First-principles data

| Formula | Symmetry | Case | Theory | Result |
|---|---|---|---|---|
| Sr2ScGaSe5 | Cmc21 | at 600 K | r2SCAN+rVV10 | cubic forces at classical thermal displacements percent of harmonic 28; four phonon percent of heat carrying phonons scattering 14; tunnelling percent of conductivity 21 |
| ZnWO4 | P21/c | electrons | HSE06+SOC | Seebeck coefficient at 900 K (doping 1e+18 per cm³) -636 μV/K; Seebeck coefficient at 900 K (doping 1e+19 per cm³) -438 μV/K; Seebeck coefficient at 900 K (doping 1e+20 per cm³) -242 μV/K; Seebeck coefficient at 900 K (doping 1e+21 per cm³) -67 μV/K |
| LaSbTe | P4/nmm | - | PBEsol+SOC | plasma energy 4.3 eV; root mean square Fermi speed 0.88 ×10⁶ m/s; states of both spins at Fermi level 0.27 per eV per atom; electron phonon coupling lambda 0.38; transport electron phonon coupling 0.60; phonon energy below which half of the transport coupling lies 11 meV |
| Ca2Bi | I4/mmm | - | HSE06+SOC | undoped conductivity over relaxation time (a, 300 K) 0.00090 ×10¹⁸ per Ω m s; undoped conductivity over relaxation time (a, 600 K) 0.19 ×10¹⁸ per Ω m s; undoped conductivity over relaxation time (a, 900 K) 1.4 ×10¹⁸ per Ω m s; undoped conductivity over relaxation time (c, 300 K) 0.00035 ×10¹⁸ per Ω m s; undoped conductivity over relaxation time (c, 600 K) 0.046 ×10¹⁸ per Ω m s; undoped conductivity over relaxation time (c, 900 K) 0.26 ×10¹⁸ per Ω m s |